Computed values

germanium, carbon interstitial, at the measured lattice, charge +1, spin 1/2, about C2v symmetry, nucleus: Ge with 4 Ge at 2.43 to 2.45 Å, 7.04 Å from the atom with the most spin, mean of 4 alike
functional: r²SCAN on HSE06 geometries
remark: the isotropic part lacks core polarization
⁷³Ge isotropic HF parameter a: -1.54 MHz
uniaxial part (A∥ − A_iso)/2 of the Ge-73 hyperfine tensor: -0.16 MHz

rutile germanium dioxide (P42/mnm), vanadium on the germanium site, charge -1, spin 1, about D2h symmetry, nucleus: Ge with 6 O at 1.85 to 1.93 Å, 3.42 Å from the atom with the most spin, mean of 4 alike
functional: DFT-HSE06
remark: the isotropic part lacks core polarization
⁷³Ge isotropic HF parameter a: -3.14 MHz
uniaxial part (A∥ − A_iso)/2 of the Ge-73 hyperfine tensor: -0.12 MHz

zinc-blende Si0.5Ge0.5, platinum on the silicon site, an ordered alloy, charge +1, spin 1/2, about C3v symmetry, nucleus: Ge with 3 Si at 2.39 to 2.40 Å and 1 Pt at 2.42 Å, 2.42 Å from the atom with the most spin
functional: DD-PBE0 on HSE06 geometries
remark: sensitive to the k-mesh; the isotropic part lacks core polarization
⁷³Ge isotropic HF parameter a: -31.1 MHz
uniaxial part (A∥ − A_iso)/2 of the Ge-73 hyperfine tensor: -10.1 MHz